O3 Sc1 V1 (Ibca)
functional: r2SCAN+U
shear modulus: 87 GPa
Young's modulus: 228 GPa

Ba3 Ir2 O9 (R-3c)
functional: r2SCAN
shear modulus: 32 GPa
Young's modulus: 85 GPa